Mg₃Ni₂RhIn₃ (P6̄2m, hexagonal) / r²SCAN / reflectance (450 nm): 48 % / reflectance (550 nm): 49 % / reflectance (633 nm): 57 % / reflectance (650 nm): 59 %
ScPd9Ag2 (P4/mmm) / r²SCAN / reflectance (450 nm): 60 % / reflectance (550 nm): 57 % / reflectance (633 nm): 63 % / reflectance (650 nm): 64 %
Ti5Os2 (R-3m) / r²SCAN / reflectance (450 nm): 57 % / reflectance (550 nm): 55 % / reflectance (633 nm): 51 % / reflectance (650 nm): 49 %
YMg₆Al (Amm2, orthorhombic) / r²SCAN / reflectance (450 nm): 68 % / reflectance (550 nm): 73 % / reflectance (633 nm): 76 % / reflectance (650 nm): 76 %
SrAg₂Al₂ (I4/mmm, tetragonal) / r²SCAN / reflectance (450 nm): 63 % / reflectance (550 nm): 73 % / reflectance (633 nm): 71 % / reflectance (650 nm): 71 %
ScNiZn (Pnma) / r²SCAN / reflectance (450 nm): 61 % / reflectance (550 nm): 58 % / reflectance (633 nm): 58 % / reflectance (650 nm): 59 %
Ir₂FeGa (Fm3̄m, cubic) / r²SCAN / reflectance (450 nm): 55 % / reflectance (550 nm): 55 % / reflectance (633 nm): 52 % / reflectance (650 nm): 52 %
Y₃CuGa₃Si₂ (P6̄2m, hexagonal) / r²SCAN / reflectance (450 nm): 57 % / reflectance (550 nm): 51 % / reflectance (633 nm): 55 % / reflectance (650 nm): 56 %
TiRh₃Zn₂ (Cmmm, orthorhombic) / r²SCAN / reflectance (450 nm): 52 % / reflectance (550 nm): 49 % / reflectance (633 nm): 51 % / reflectance (650 nm): 51 %
SrNiP (P2₁3, cubic) / r²SCAN / reflectance (450 nm): 43 % / reflectance (550 nm): 41 % / reflectance (633 nm): 46 % / reflectance (650 nm): 49 %
La₅Ni₅Zn₂ (C2/m, monoclinic) / r²SCAN / reflectance (450 nm): 57 % / reflectance (550 nm): 55 % / reflectance (633 nm): 55 % / reflectance (650 nm): 55 %
Fe2ZnAl3 (P4/mmm) / r²SCAN / reflectance (450 nm): 47 % / reflectance (550 nm): 52 % / reflectance (633 nm): 53 % / reflectance (650 nm): 52 %
Ta₃NiB₇ (Cmcm, orthorhombic) / r²SCAN / reflectance (450 nm): 56 % / reflectance (550 nm): 57 % / reflectance (633 nm): 58 % / reflectance (650 nm): 58 %
Ca₂Rh₂In (C2/c, monoclinic) / r²SCAN / reflectance (450 nm): 53 % / reflectance (550 nm): 53 % / reflectance (633 nm): 53 % / reflectance (650 nm): 53 %
LaWC₂ (Pnma, orthorhombic) / r²SCAN / reflectance (450 nm): 41 % / reflectance (550 nm): 42 % / reflectance (633 nm): 45 % / reflectance (650 nm): 45 %
WMo4Al (C2/m) / r²SCAN / reflectance (450 nm): 57 % / reflectance (550 nm): 59 % / reflectance (633 nm): 59 % / reflectance (650 nm): 59 %
TiTaB₂ (Amm2, orthorhombic) / r²SCAN / reflectance (450 nm): 42 % / reflectance (550 nm): 49 % / reflectance (633 nm): 50 % / reflectance (650 nm): 51 %
CaRh₃GeSi (P6̄m2, hexagonal) / r²SCAN / reflectance (450 nm): 50 % / reflectance (550 nm): 67 % / reflectance (633 nm): 63 % / reflectance (650 nm): 63 %
Er₆Cu₁₆Al₇ (Fm3̄m, cubic) / r²SCAN / reflectance (450 nm): 51 % / reflectance (550 nm): 56 % / reflectance (633 nm): 64 % / reflectance (650 nm): 65 %
Ti₃Ni₂Rh (P4/mmm, tetragonal) / r²SCAN / reflectance (450 nm): 50 % / reflectance (550 nm): 39 % / reflectance (633 nm): 38 % / reflectance (650 nm): 40 %
YMgZnAl (F-43m) / r²SCAN / reflectance (450 nm): 65 % / reflectance (550 nm): 54 % / reflectance (633 nm): 43 % / reflectance (650 nm): 42 %
Y₂Ni₃PdAs₄ (P4̄m2, tetragonal) / r²SCAN / reflectance (450 nm): 48 % / reflectance (550 nm): 50 % / reflectance (633 nm): 49 % / reflectance (650 nm): 49 %
LaNiSi (P2₁3, cubic) / r²SCAN / reflectance (450 nm): 43 % / reflectance (550 nm): 56 % / reflectance (633 nm): 60 % / reflectance (650 nm): 60 %
YZrAs₂ (P4/mmm, tetragonal) / r²SCAN / reflectance (450 nm): 37 % / reflectance (550 nm): 34 % / reflectance (633 nm): 33 % / reflectance (650 nm): 33 %